Calculated properties

Within r²SCAN on PBEsol geometries, randomly placed I atoms on Al sites in Al [Fm-3m] (5.8 per 100 lattice sites) (remark: the lattice partly rebuilt itself on relaxing; a cell changed shape, which a film might not allow) is found to have a Fermi-level DOS per atom of 0.38 states/(eV atom). A surface Hf atom (bonded to 8 O; 2.2 Å below the adsorbate-free surface's top heavy atom) beside reacted XeF2 (split into Xe (with no bond to the surface) and 2 × F (on Hf)) on hydroxylated m-HfO2(-111) termination (per nm²: 2.3 terminal OH, 2.3 μ-OH, 2.3 H2O) (coverage 0.76 per nm²) was studied in HSE06 ΔSCF on r²SCAN+rVV10 geometries (remark: its lab check passed, but had no case like this; other products may be lower; less sure for a transition metal in a compound), where its Hf 4f7/2 relative binding energy (substrate line set to zero) equals 0.12 eV. Within LAK on r²SCAN geometries, an O atom (neighbours Ga at 1.91 Å (which has 4 O), In at 2.25 Å (5 O), In at 2.26 Å (5 O), In at 2.53 Å (6 O); 3.18 Å from the defect) at an O vacancy (charge +2; the missing O was bonded to 2 In and 2 Ga; nearest metals Ga at 2.3 Å, In at 2.3 Å, Ga at 2.4 Å, In at 2.6 Å and Ga at 3.4 Å) in amorphous ternary oxide containing indium and gallium in a mole ratio of 3 to 1 (remark: such values missed their lab check; a learned potential made the glass; includes a lasting rearrangement of the glass) is found to have a ¹⁷O quadrupole coupling constant (C_Q) of 2.70 MHz and a quadrupolar asymmetry parameter ηQ of 0.80. C on Sb's site in Al8SbAs7 [F-43m] (an ordered alloy) was studied in DD-RSH-CAM (remark: this method missed its lab check), where its maximum stable charge state, q_max equals 0.00 e and its lower end of the stable charge-state range equals -1 e. A Pb_B center in Al7BN8 [Cm] (an ordered alloy) was studied in DD-RSH-CAM (remark: a charge may not be stable; this method missed its lab check on levels), where its E_ZPL (hole capture, initial charge 0) equals 3.43 eV, its lattice reorganization energy λ (h⁺ capture, initial q = 0) equals 0.96 eV, its mean phonon energy ħω for hole capture at q = 0 equals 72 meV, its lower-bound Huang-Rhys factor for capture of a hole by the defect with charge 0 equals 13.3, its classical energy barrier for hole capture by multiphonon emission at charge 0 equals 1.59 eV and its photoluminescence peak energy for radiative recombination of a valence-band hole with the defect in charge state 0 equals 2.47 eV. Within PBEsol ΔSCF on r²SCAN+rVV10 geometries, a Si atom (bonded to 2 C and 2 Cl) of intact adsorbed SiMe2Cl2 on clean (010)-oriented NiSi surface (Pnma convention, b shorter than a and c) (coverage 0.89 per nm²) (remark: not checked against measurements; the thin slab distorts; the surface is metastable, as it has a lower form; at best metastable, as a reacted form is lower) is found to have a core-level Si 2p3/2 binding-energy shift (relative to Si bonded to 2 C and 2 Cl in gaseous SiMe2Cl2, after adding the adsorbate-free surface's work function) of -0.85 eV. Within r2SCAN, an O atom (bonded to 2 In and 2 Zn; 2.45 Å from the defect) at an O vacancy with one H 4.1 Å away (charge -1; as H on metal; the missing O was bonded to 1 In and 3 Zn; the metals nearest to the vacant site are In at 1.4 Å, Zn at 1.8 Å, Zn at 2.1 Å, Zn at 2.7 Å and Zn at 3.3 Å) in amorphous ternary oxide containing indium and zinc in a mole ratio of 1 to 3 (remark: not checked against measurements; a learned potential made the glass; it may ionize in a larger cell; metals trap two of the electrons, and in HSE06 such forms are almost never as stable as charge +1; without the cell's charged background, about 0.2 eV higher per unit of positive charge; with the core hole its sign may differ) is found to have a ΔEB(O 1s, initial state) with respect to the pristine-film O average of -0.03 eV and an initial-state O 1s core-level shift (CLS) from the same atom's binding energy in the pristine structure of -0.40 eV. Within r²SCAN on HSE06 geometries, the V_La–N_O complex in hexagonal La2O3 [P-3m1] (charge -3, spin 1/2, on the O site with 6 La at a mean 2.73 Å, about C1 symmetry, nucleus: O with 3 La at 2.28 to 2.31 Å, 3.44 Å from the atom with the most spin, mean of 2 alike) (remark: in a test radical the isotropic part was over 25% off the all-electron value) is found to have an isotropic part of the ¹⁷O hyperfine tensor of -2.80 MHz and an anisotropic ¹⁷O hyperfine coupling constant b (A∥ = a + 2b) of -1.81 MHz. Within HSE06, a vacancy of Ge next to interstitial H in zinc-blende SiGe [F-43m] (an ordered alloy, net spin 1 μB at charge 0 and 0 μB at charge -1) (remark: the same atoms are lower as another defect; the spin is unsure; such energies were too low in their lab check) is found to have a vertical transition energy for radiative electron capture, initial charge state 0 of 0.29 eV and a vertical optical ionization energy, hole to the valence band, initial charge state 0 of 0.80 eV. Within r²SCAN+rVV10, the reaction NH3(g) + Cl* → NH2* + HCl(g) (exchange with a surface group; the molecule's H atom bonds to the surface group's Cl atom, and the rest of the molecule stays on the surface) at a surface Al atom on otherwise clean AlN(10-10) (a neighbouring N bears H, 1.23 nm² cell) is found to have a ZPVE correction to ΔE‡ referenced to the adsorbed reactants of -0.17 eV, a change in zero-point energy from the separated reactants to the transition state of -0.04 eV, a ZPE correction to the pre-reaction adsorption energy of 0.13 eV and a change in zero-point energy from isolated reactants to isolated products of -0.11 eV. The V_Ge–V_Ge complex in Ge (in its lowest form at each charge) was studied in HSEsol (remark: the spin is unsure), where its transition level (0/2−) above Ev equals 0.15 eV, its pressure dependence of the (0/-2) level above EV, d(ET − EV)/dP equals -8 meV/GPa and its linear pressure coefficient of E_CBM − ε(0/-2) equals 57 meV/GPa. SiH3SiH2SiH2 adsorbed on the CH3O-precovered Si-terminated NbSi2(10-12) surface (7.8 CH3O/nm²) (1.53 nm² cell) was studied in optB88-vdW//rev-vdW-DF2 (remark: the same calculation in rev-vdW-DF2 missed its lab check on clean surfaces; the surface itself rearranges; the layer rearranges into a higher form than its reference, and a lower one may exist), where its E_f (vs. SiH4(g), H2(g)) equals 0.34 eV. An In atom (bonded to 5 O; 3.34 Å from the defect) at an O vacancy (charge +2; the missing O was bonded to 4 In; nearest metals In at 2.2 Å, In at 2.4 Å, In at 2.6 Å, Ga at 2.7 Å and In at 2.8 Å) in non-crystalline In–Ga–Zn oxide with [In]:[Ga]:[Zn] = 2:3:1 was studied in HSE06 on r²SCAN geometries (remark: such values missed their lab check, which had only other elements; a learned potential made the glass), where its ¹¹⁵In nuclear quadrupole coupling constant (C_Q) equals 213 MHz. An O atom (bonded to 3 Zn; to 1 In and 3 Zn without the defect; 1.49 Å from the defect) at interstitial H (charge +1; as a hydroxyl; nearest metals In at 2.4 Å, Zn at 2.4 Å, Zn at 2.5 Å, Zn at 2.6 Å and Zn at 2.7 Å) in non-crystalline In–Ga–Zn oxide with [In]:[Ga]:[Zn] = 2:1:3 was studied in HSE06 on r²SCAN geometries (remark: such values missed their lab check; a learned potential made the glass), where its ¹⁷O quadrupole coupling constant (C_Q) equals -3.24 MHz. Within rev-vdW-DF2, Ni(iPr-amd)2 adsorbed on Al-terminated NiAl(100) (iPr-amd: N,N'-diisopropylacetamidinate) (remark: an adsorbed state has a lower form, perhaps behind a barrier; some starts fell apart, so it may be short-lived) is found to have a max. C-C bond length (adsorbate) of 1.54 angstrom, a maximum Ni-N bond length within the adsorbate of 1.96 angstrom and a maximum C-N bond length within the adsorbate of 1.47 angstrom. The reaction H2(g) + Cl* → H* + HCl(g) (exchange with a surface group; the molecule's H atom bonds to the surface group's Cl atom, and the rest of the molecule stays on the surface) at a surface Al atom on otherwise adsorbate-free AlAs(110) surface (a neighbouring As bears H, 1.36 nm² cell) was studied in ωB97M-V//r²SCAN+rVV10 (remark: not checked against measurements; the products lie above the transition state; the saddle covers only part of the step), where its activation barrier from the adsorbed state equals 0.92 eV, its energy of the transition state above the separated reactants equals 0.73 eV and its overall energy barrier including desorption (largest rise from any state to a later one) equals 1.74 eV. Within r2SCAN, a Ga atom (bonded to 4 O; 3.91 Å from the defect) at an O vacancy (charge 0; the missing O was bonded to 1 In, 1 Ga and 2 Zn; nearest metals In at 1.5 Å, Zn at 1.8 Å, Ga at 2.0 Å, Zn at 2.5 Å and Ga at 3.6 Å) in non-crystalline In–Ga–Zn oxide with [In]:[Ga]:[Zn] = 1:3:2 (remark: such values missed their lab check; a learned potential made the glass) is found to have a ⁷¹Ga NMR quadrupolar coupling parameter C_Q of 8.2 MHz and a quadrupolar asymmetry parameter ηQ of 0.89. One impact of a neutral 25 eV H atom on amorphous SiO2 with 1.4 free OH groups per nm² (incident along the normal, on a line that passes 0.34 Å from O 0.6 Å below the top and 1.46 Å from Si 1.2 Å below the top, slab at 0 K, depths below the host's highest atom, negative above it) was studied in r²SCAN molecular dynamics (remark: one trajectory, not a mean; a learned potential made the glass), where its projectile KE after 5.2 fs equals 21.29 eV, its projectile KE after 6.2 fs equals 22.20 eV, its projectile KE after 15.8 fs equals 22.34 eV, its projectile KE after 26.4 fs equals 19.33 eV, its projectile KE after 37.8 fs equals 20.42 eV and its projectile KE after 48 fs equals 20.32 eV. CH3CH2I* → CH2CH2I* + H* on Ru(0001) with 1.9 chd per nm² (1.59 nm² cell, chd: 1,3-cyclohexadiene) was studied in harmonic transition-state theory on r²SCAN+rVV10//rev-vdW-DF2 (remark: the same calculation in rev-vdW-DF2 missed its lab check on clean surfaces' barriers; any barrier to entering the layer is left out; only an estimate, as no saddle converged; may be too fast, as any rise to the separated fragments isn't counted; a reactant or product has no intact minimum; further bonds break past the saddle), where its log10 γ (reaction probability per gas-phase collision with the surface, no blocking by the layer, 300 °C) equals -0.3. Within r2SCAN, an O atom (bonded to 3 In and 1 Zn; 3.41 Å from the defect) at an O vacancy holding two H (charge 0; as two H on metals; the missing O was bonded to 3 In; nearest metals In at 2.0 Å, In at 2.1 Å, In at 2.2 Å, In at 3.3 Å and Zn at 3.3 Å) in amorphous ternary oxide containing indium and zinc in a mole ratio of 5 to 1 (remark: not checked against measurements; a learned potential made the glass; with the core hole its sign may differ) is found to have a ΔEB(O 1s, initial state) with respect to the pristine-film O average of 0.13 eV and an initial-state O 1s core-level shift (CLS) from the same atom's binding energy in the pristine structure of 0.09 eV. Within r2SCAN, polar orthorhombic (Pca21) HfO2 with Sr on 6.25% of the cation sites and compensating vacancies on 3.12% of the O sites (clamped to the polar phase's (001) plane at -2% biaxial strain, in its own lowest orientation, one quasi-random Hf30Sr2O62 cell) (remark: not checked against measurements) is found to have a shortest pseudocubic lattice parameter of 4.935 angstrom, an intermediate pseudocubic lattice parameter of 5.168 angstrom and a longest pseudocubic lattice constant of 5.297 angstrom. Within r²SCAN+rVV10//rev-vdW-DF2, the reaction Ti(CH3CH(CH3)O)3(CH3C(CH3)O)* → Ti(CH3CH(CH3)O)3* + CH3C(CH3)O* on Si/Ti-terminated C54-TiSi2(131) (axes a < b < c) (remark: the same calculation in rev-vdW-DF2 missed its lab check) is found to have a transition-state energy relative to the adsorbed reactant of 0.82 eV. An O atom (bonded to 1 In and 2 Ga; 2.58 Å from the defect) at interstitial H (charge -1; as H on metal; nearest metals In at 1.8 Å, In at 1.9 Å, Ga at 2.9 Å, Ga at 3.0 Å and Ga at 3.1 Å) in non-crystalline In–Ga–Zn oxide with [In]:[Ga]:[Zn] = 3:2:1 was studied in HSE06 on r²SCAN geometries (remark: such values missed their lab check; a learned potential made the glass; usually not the lowest form at this charge; includes a lasting rearrangement of the glass), where its ¹⁷O quadrupole coupling constant (C_Q) equals 6.32 MHz. Within PBEsol (partly with r²SCAN force constants) + T-matrix, a B_Ga center in beta-Ga2O3 (tetrahedral Ga site, neutral, B relaxed off the site) (remark: not checked against measurements) is found to have a lowest-lying phonon scattering resonance frequency, phase-shift derived, sharp or broad of 5.8 THz. A Zr_C center in Si2CN4 [Aea2] was studied in HSE06 (remark: less sure for a partly filled d or f shell; the carriers may be the host's own; a charge may not be stable; the host's gap may be too narrow), where its double donor level (2+/+) above Ev equals 0.66 eV and its double donor level (2+/+) below Ec equals 5.12 eV. Within transition-state theory on rev-vdW-DF2//r²SCAN+rVV10, the reaction NH2(g) + H* → NH3(g) (abstraction by a radical) at a surface N atom on hydrogen-covered InN(000-1) (H on three top atoms in four, 1.30 nm² cell) (remark: r2SCAN+rVV10 missed its lab check on barriers; the barrier may be largely the molecule's release from another site) is found to have a log10 r (r in s⁻¹ per free site), from the gas phase at 1 Torr and 550 °C of 4.9, a log10 r (r in s⁻¹ per free site), from the gas phase at 1 Torr and 700 °C of 4.8, a log₁₀ of the first-order rate constant for reaction from the adsorbed state, in s⁻¹, at 400 °C of 10.8, a log₁₀ of the first-order rate constant for reaction from the adsorbed state, in s⁻¹, at 550 °C of 11.3 and a log₁₀ of the first-order rate constant for reaction from the adsorbed state, in s⁻¹, at 700 °C of 11.6. Cl at a vacancy of Cu near Cu on Al's site in Cu2Al3 [P-3m1] (replacing one 2d Al atom) was studied in r2SCAN, where its off-site displacement of Cl relative to the nearest Cu site of the defect-free lattice equals 0.93 angstrom. Within r2SCAN, an O atom (bonded to 3 Ga and 1 Zn; 2.93 Å from the defect) at an O vacancy (charge +2; the missing O was bonded to 3 Ga; nearest metals Ga at 2.3 Å, Ga at 2.4 Å, Ga at 2.7 Å, Zn at 2.9 Å and Ga at 3.1 Å) in amorphous ternary oxide containing gallium and zinc in a mole ratio of 2 to 1 (remark: not checked against measurements; a learned potential made the glass; includes a lasting rearrangement of the glass; without the cell's charged background, about 0.2 eV higher per unit of positive charge; with the core hole its sign may differ) is found to have a ΔEB(O 1s, initial state) with respect to the pristine-film O average of 1.50 eV and an initial-state O 1s core-level shift (CLS) from the same atom's binding energy in the pristine structure of 0.30 eV. Within RPBE, P at the Σ27 (115)[1-10] symmetric tilt grain boundary in fcc Cu (one solute atom per 1.00 nm²) (remark: only its sign in r2SCAN was checked against measurements) is found to have a Rice-Wang change in work of separation per solute atom, solute left in its as-cleaved position (negative if embrittling) of -0.51 eV. Within ωB97X-D3(BJ), the activated complex in the gas-phase protolytic reaction between GeH4 and CH3SH that yields GeH3SCH3 and H2 (singlet path) is found to have a bond-breaking Ge···H distance of 1.87 angstrom, a Mayer bond order of the breaking Ge–H bond of 0.44, a bond-breaking H···S distance of 1.61 angstrom, a Mayer bond order of the breaking H–S bond of 0.48, a Ge···S separation in the nascent bond of 2.55 angstrom and a Mayer bond order (MBO) of the Ge–S bond being formed of 0.59. substitutional B on the C sublattice with added H, close to the interface of SiO2 on 4H-SiC(11-20) (2.2 Å into the 4H-SiC from interface 1) was studied in HSE06 (remark: one site in one model; the passivant doesn't stay bonded at the defect), where its total spin magnetisation in charge state -2 equals 0.00 μ_B. Within DD-r²SCAN + one-dimensional multiphonon theory with HSE06 coupling, the V_Si–Mg_Si complex in 4H-SiC [P63mc] (on the quasi-cubic site of Si and the quasi-cubic site of Si, net spin 0 μB at charge 0 and 1 μB at charge -1, in a metastable form at charge 0) (remark: the same atoms are lower as another defect; may be a broken-symmetry spin state; from an extrapolated curve; near or past the s-wave limit, so it only shows fast capture; depends on where the coupling is taken; such values missed their lab check badly, and real capture can be far faster) is found to have a direct multiphonon hole capture cross-section at 300 K, charge state -1 of 3.4e-14 cm².